At the r2SCAN level, NaLiU2S5 (space group No. 87) shows a density-of-states mass of conduction electrons of 6.2 mₑ, a conduction-band effective DOS at 300 K of 3.9e+20 per cm³, a spacing of the two lowest conduction bands in the spin channel of the CBM of 0.00 eV, a hole effective mass mh* of 6.8 mₑ, a hole DOS mass mdh of 4.6 mₑ and an effective density of states at the valence band edge at 300 K of 2.5e+20 per cm³.
According to r2SCAN, LiAcRuH6 (space group No. 187) has a density-of-states mass of conduction electrons of 2.3 mₑ, a conduction-band effective DOS at 300 K of 8.5e+19 per cm³, a gap to the next-higher conduction band of 2.34 eV, a hole effective mass mh* of 1.9 mₑ, a hole DOS mass mdh of 3.7 mₑ and an effective density of states at the valence band edge at 300 K of 1.8e+20 per cm³.
According to r2SCAN+rVV10, Fr2NiSe2 (space group No. 71) has a density-of-states mass of conduction electrons of 4.6 mₑ, a conduction-band effective DOS at 300 K of 2.5e+20 per cm³, a gap to the next-higher conduction band of 1.53 eV, a hole effective mass mh* of 1.6 mₑ, a hole DOS mass mdh of 1.5 mₑ and an effective density of states at the valence band edge at 300 K of 4.7e+19 per cm³.
At the r2SCAN level, BaMgNiH4 (space group P213) shows a density-of-states mass of conduction electrons of 3.9 mₑ, a conduction-band effective DOS at 300 K of 1.9e+20 per cm³, a gap to the next-higher conduction band of 0.00 eV, a hole effective mass mh* of 3.1 mₑ, a hole DOS mass mdh of 9.3 mₑ and an effective density of states at the valence band edge at 300 K of 7.1e+20 per cm³.
According to r2SCAN, CaHg2CdF8 (space group No. 119) has a density-of-states mass of conduction electrons of 0.45 mₑ, a conduction-band effective DOS at 300 K of 7.7e+18 per cm³, a gap to the next-higher conduction band of 2.98 eV, a hole effective mass mh* of 4.3 mₑ, a hole DOS mass mdh of 4.3 mₑ and an effective density of states at the valence band edge at 300 K of 2.2e+20 per cm³.
At the r2SCAN+rVV10 level, triniobium octabromide (Nb3Br8) (space group No. 164) shows a density-of-states mass of conduction electrons of 7.8 mₑ, a conduction-band effective DOS at 300 K of 5.5e+20 per cm³, a spacing of the two lowest conduction bands in the spin channel of the CBM of 0.20 eV, a hole effective mass mh* of 9.6 mₑ, a hole DOS mass mdh of 9.5 mₑ and an effective density of states at the valence band edge at 300 K of 7.3e+20 per cm³.
At the r2SCAN+rVV10 level, C5H13NO7 (space group No. 4) shows a density-of-states mass of conduction electrons of 5.2 mₑ, a conduction-band effective DOS at 300 K of 3e+20 per cm³, a gap to the next-higher conduction band of 0.00 eV, a hole effective mass mh* of 4.3 mₑ, a hole DOS mass mdh of 8.6 mₑ and an effective density of states at the valence band edge at 300 K of 6.3e+20 per cm³.
According to r2SCAN+U, Li6CoCl8 (space group Fm-3m) has a density-of-states mass of conduction electrons of 19 mₑ, a conduction-band effective DOS at 300 K of 2.1e+21 per cm³, a spacing of the two lowest conduction bands in the spin channel of the CBM of 0.64 eV, a hole effective mass mh* of 2.3 mₑ, a hole DOS mass mdh of 3.3 mₑ and an effective density of states at the valence band edge at 300 K of 1.5e+20 per cm³.
At the r2SCAN+rVV10 level, GaF3·3H2O (space group No. 160) shows a density-of-states mass of conduction electrons of 0.52 mₑ, a conduction-band effective DOS at 300 K of 9.5e+18 per cm³, a gap to the next-higher conduction band of 4.58 eV, a hole effective mass mh* of 6.0 mₑ, a hole DOS mass mdh of 17 mₑ and an effective density of states at the valence band edge at 300 K of 1.7e+21 per cm³.
According to r2SCAN+rVV10, Pb2CeCl8 (space group No. 12) has a density-of-states mass of conduction electrons of 36 mₑ, a conduction-band effective DOS at 300 K of 5.5e+21 per cm³, a gap to the next-higher conduction band of 0.08 eV, a hole effective mass mh* of 4.3 mₑ, a hole DOS mass mdh of 9.8 mₑ and an effective density of states at the valence band edge at 300 K of 7.7e+20 per cm³.
At the r2SCAN+rVV10 level, silver metaborate (AgBO2) (space group No. 15) shows a density-of-states mass of conduction electrons of 0.84 mₑ, a conduction-band effective DOS at 300 K of 1.9e+19 per cm³, a gap to the next-higher conduction band of 3.92 eV, a hole effective mass mh* of 2.2 mₑ, a hole DOS mass mdh of 3.5 mₑ and an effective density of states at the valence band edge at 300 K of 1.6e+20 per cm³.
According to r2SCAN+rVV10, KNa2YCl6 (space group No. 146) has a density-of-states mass of conduction electrons of 20 mₑ, a conduction-band effective DOS at 300 K of 2.3e+21 per cm³, a gap to the next-higher conduction band of 0.01 eV, a hole effective mass mh* of 21 mₑ, a hole DOS mass mdh of 24 mₑ and an effective density of states at the valence band edge at 300 K of 3e+21 per cm³.
At the r2SCAN level, Rb2Pd3S4 (space group No. 70) shows a density-of-states mass of conduction electrons of 4.3 mₑ, a conduction-band effective DOS at 300 K of 2.2e+20 per cm³, a gap to the next-higher conduction band of 0.10 eV, a hole effective mass mh* of 8.1 mₑ, a hole DOS mass mdh of 8.7 mₑ and an effective density of states at the valence band edge at 300 K of 6.5e+20 per cm³.
According to r2SCAN, BaHgCr2O8 (space group No. 148) has a density-of-states mass of conduction electrons of 9.7 mₑ, a conduction-band effective DOS at 300 K of 7.5e+20 per cm³, a gap to the next-higher conduction band of 0.29 eV, a hole effective mass mh* of 4.7 mₑ, a hole DOS mass mdh of 13 mₑ and an effective density of states at the valence band edge at 300 K of 1.2e+21 per cm³.
According to r2SCAN, cesium ruthenate(VI) (Cs2RuO4) (space group No. 62) has a density-of-states mass of conduction electrons of 16 mₑ, a conduction-band effective DOS at 300 K of 1.6e+21 per cm³, a spacing of the two lowest conduction bands in the spin channel of the CBM of 0.00 eV, a hole DOS mass mdh of 23 mₑ, an effective density of states at the valence band edge at 300 K of 2.8e+21 per cm³ and a separation of the two highest valence bands in the VBM spin channel of 0.00 eV.
At the r2SCAN level, PbNpF6 (space group No. 225) shows a density-of-states mass of conduction electrons of 28 mₑ, a conduction-band effective DOS at 300 K of 3.7e+21 per cm³, a spacing of the two lowest conduction bands in the spin channel of the CBM of 0.04 eV, an energy separation to the opposite-spin conduction band minimum of 0.24 eV, a hole DOS mass mdh of 45 mₑ and an effective density of states at the valence band edge at 300 K of 7.6e+21 per cm³.